formula  symmetry  case  functional  remark  result
Cs₂MnF₂I₄  I4/mmm, #139  -  GAM  doubtful: it includes the strain energy of another functional's geometry  ΔH_f -1.5 eV/atom
ordered In₀.₂₅Al₀.₇₅As₀.₂₅Sb₀.₇₅  P3m1, #156  -  SCAN  -  ΔH_f -0.2 eV/atom
Sn2Mg2SSe3  P3m1  -  PET-OMAD-S (machine-learned potential)  -  V/N 30 Å³/atom
CrMn₂I₆  C2/m, #12  -0.5% (001) biaxial strain  BEEF-vdW  -  V/N 37 Å³/atom